Simulation summary

B4 zinc oxide, tin at the zinc position, in the q = +2 charge state by hybrid DFT (HSE06) => on-site force constant of Sn (softest direction) 25.8 eV/Å², on-site force constant of Sn (intermediate direction) 30.1 eV/Å², on-site force constant of Sn (stiffest direction) 30.1 eV/Å²
zinc-blende aluminum phosphide (F4̄3m), tin at the phosphorus position, in the q = -1 charge state by DFT (PBEsol) => on-site force constant of Sn (in any direction) 11.6 eV/Å²
zinc-blende indium phosphide, tin at the indium position, in the q = +1 charge state by DFT (r2SCAN) => on-site force constant of Sn (in any direction) 10.8 eV/Å²
indium gallium zinc oxide (ZnInGaO₄) (R3m), tin at the zinc position, modeled as ordered, charge state q = +2 by hybrid DFT (HSE06) (remark: its small supercell probably lowers the symmetry) => on-site force constant of Sn (softest direction) 26.3 eV/Å², on-site force constant of Sn (intermediate direction) 30.4 eV/Å², on-site force constant of Sn (stiffest direction) 30.4 eV/Å²
cubic indium arsenide (F4̄3m), tin at the arsenic position, in the q = -1 charge state by DFT (r2SCAN) (remark: the host's gap nearly or wholly closes in this functional) => on-site force constant of Sn (in any direction) 10.3 eV/Å²
MgO (Fm-3m), Sn on Mg's site, neutral by hybrid DFT (HSE06) => on-site force constant of Sn (in any direction) 13.6 eV/Å²
zinc-blende GeSi, tin at the germanium position, modeled as ordered, uncharged defect by DFT (PBEsol) => on-site force constant of Sn (in any direction) 11.7 eV/Å²
cubic boron phosphide, tin at the phosphorus position, in the q = -1 charge state by DFT (PBEsol) => on-site force constant of Sn (in any direction) 19.9 eV/Å²